## GaInPAs in P3m1
PBEsol results
atomic volume: 24.0 Å3/atom

## In3AlN4 in P-43m, -1% biaxial strain in the (001) plane
GFN1-xTB (tight binding) results
total energy per atom referenced to zero strain: 1.054 meV/atom
average in-plane stress (σ_xx + σ_yy)/2 (tensile > 0): -1.067 GPa